DFT results

With LAK ΔSCF on r2SCAN geometries, we obtain for an In atom (with a share of the trapped electrons; neighbours O at 2.10, 2.24 and 2.25 Å; nearest metal Zn at 3.02 Å; 3.65 Å from the defect) at interstitial H (charge -1; as a hydroxyl; nearest metals Zn at 2.2 Å, Zn at 2.3 Å, In at 2.5 Å, In at 2.6 Å and In at 2.7 Å) in a-InGaZnO4 model prepared by cooling at 270 K/ps (remark: not checked against measurements; a learned potential made the glass; metals trap two of the electrons, and in HSE06 such forms are almost never as stable as charge +1; includes a lasting rearrangement of the glass; without the cell's charged background, about 0.2 eV higher per unit of positive charge) a core-level In 3d binding-energy shift (relative to its element's mean in the defect-free film) of -0.33 eV.